First-principles data

According to r²SCAN+SOC, RhPt3Pd3 [R-3] has a density of states N(E) averaged over approximately EF ± 0.4 eV of 1.489 states/eV per atom.
According to vdW-DF-cx, Ba incorporated on the Y sublattice in lanthanum yttrium phosphide (LaYP2) [P4/mmm, No. 123] (1 out of 8) has a density of states N(E) averaged over approximately EF ± 0.4 eV of 0.347 states/eV per atom.
At the r2SCAN level, Fe incorporated on the Ga sublattice in Ag2GaGeTe4 [I-4, No. 82] (1 out of 4) shows a density of states N(E) averaged over approximately EF ± 0.4 eV of 0.275 states/eV per atom, a degree of spin polarisation around EF of -9.86 %, a total spin moment ms of the cell of 2.052 Bohr magnetons and a largest local magnetic moment (spin contribution) of 3.198 Bohr magnetons.
According to r2SCAN, the Y-In compound Y3In4 [R-3, No. 148] has a density of states N(E) averaged over approximately EF ± 0.4 eV of 0.603 states/eV per atom.
At the PBEsol level, a neutral Te antisite on the Ga site (site 1 of 2) in ordered In0.625Ga0.375Te [I4/mmm, No. 139] (32 atoms per supercell) shows a density of states N(E) averaged over approximately EF ± 0.4 eV of 0.396 states/eV per atom.
According to r2SCAN, a neutral Mn antisite on the vanadium site (8-fold site) in V-W-Mn compound V3WMn4 [Pmmm, No. 47] (32 atoms per supercell) (remark: doubtful) has a density of states N(E) averaged over approximately EF ± 0.4 eV of 0.595 states/eV per atom, a degree of spin polarisation around EF of -5.58 %, a total spin moment ms of the cell of 5.891 Bohr magnetons and a largest local magnetic moment (spin contribution) of 3.377 Bohr magnetons.
According to SCAN+rVV10, zirconium molybdenum silicide (ZrMoSi) [Pnma, No. 62] has a density of states N(E) averaged over approximately EF ± 0.4 eV of 0.429 states/eV per atom.
According to HSE06, AuInBi [P3m1] has a density of states N(E) averaged over approximately EF ± 0.4 eV of 0.349 states/eV per atom.
At the r2SCAN level, Ir3Rh15Al17Ga [Cm] shows a density of states N(E) averaged over approximately EF ± 0.4 eV of 0.325 states/eV per atom.
At the r2SCAN level, the Ta-Ag-Al compound Ta2AgAl3 [P63/mmc, No. 194] shows a density of states N(E) averaged over approximately EF ± 0.4 eV of 0.262 states/eV per atom.
According to PBEsol, Zn incorporated on the Cu sublattice (site 3 of 3) in Co-Cu compound Co3Cu [P3m1, No. 156] (16.7% Zn doping) has a density of states N(E) averaged over approximately EF ± 0.4 eV of 0.923 states/eV per atom, a degree of spin polarisation around EF of -54.31 %, a total spin moment ms of the cell of 28.05 Bohr magnetons and a largest local magnetic moment (spin contribution) of 1.609 Bohr magnetons.
At the LDA level, O incorporated on the N sublattice (site 3 of 3) in Ti8Al2CN5 [P-3m1, No. 164] (20% O doping) shows a density of states N(E) averaged over approximately EF ± 0.4 eV of 0.394 states/eV per atom.
At the PBEsol level, a neutral Si antisite on the Sb site in Sc5Si2Sb [Fmmm, No. 69] (32 atoms per supercell) shows a density of states N(E) averaged over approximately EF ± 0.4 eV of 1.215 states/eV per atom.
At the vdW-DF-C09 level, TiMo6 [C2/m] shows a density of states N(E) averaged over approximately EF ± 0.4 eV of 0.560 states/eV per atom.
According to optB88-vdW, tantalum silicide (Ta2Si) [I4/mcm, No. 140] has a density of states N(E) averaged over approximately EF ± 0.4 eV of 0.602 states/eV per atom.
At the HISS level, the Mo-Ru-Ni compound MoRu3Ni4 [Cm, No. 8] shows a density of states N(E) averaged over approximately EF ± 0.4 eV of 0.672 states/eV per atom.
According to r2SCAN, calcium yttrium hafnium phosphide (CaY2HfP4) [P2/m, No. 10] has a density of states N(E) averaged over approximately EF ± 0.4 eV of 0.125 states/eV per atom.
At the r2SCAN level, a neutral vacancy on the N sublattice in Ti6N2O [P-31m, No. 162] (27 atoms per supercell) shows a density of states N(E) averaged over approximately EF ± 0.4 eV of 0.640 states/eV per atom.
At the WC level, a neutral In-on-Sn antisite in Y2In5Sn [Pbam] (32-atom cell) shows a density of states N(E) averaged over approximately EF ± 0.4 eV of 0.419 states/eV per atom.
According to PBEsol, Ca incorporated on the Sr sublattice in SrRu2GeP [I4mm, No. 107] (11.1% Ca doping) has a density of states N(E) averaged over approximately EF ± 0.4 eV of 0.460 states/eV per atom.
According to HSE06+D3(BJ), Nb2W2S7Se [P1] has a density of states N(E) averaged over approximately EF ± 0.4 eV of 0.332 states/eV per atom.
At the SCAN+rVV10 level, NiAs-type IrSn shows a density of states N(E) averaged over approximately EF ± 0.4 eV of 0.468 states/eV per atom.
At the HSEsol level, nickel gold sulfide (Ni4AuS8) [F-43m, No. 216] shows a density of states N(E) averaged over approximately EF ± 0.4 eV of 0.390 states/eV per atom.
According to HSE06, La2CuIn7 [P4mm] has a density of states N(E) averaged over approximately EF ± 0.4 eV of 0.313 states/eV per atom.